When tetragonal ZrTiTa₂Si₂ in No. 99 is calculated with optB88-vdW (remark: doubtful: it includes the strain energy of another functional's geometry), the mixing energy relative to ZrTaSi and TiTaSi in the P4/nmm structure is 13.57 meV/atom.